| Compound | Space group | Case | Theory | Result |
|---|---|---|---|---|
| intermetallic MnPdNiGa | I-4m2 | - | HSE06 | DOS near EF (about ±0.2 eV) 0.269 states/eV per atom; spin polarization around the Fermi energy 4.51 %; largest atomic spin magnetic moment 4.187 μ_B |
| Al6PAs5 | C2 | (1 0 0) surface plane, 17.9 Å film | TASK | calculated electronic band gap 1.85 eV |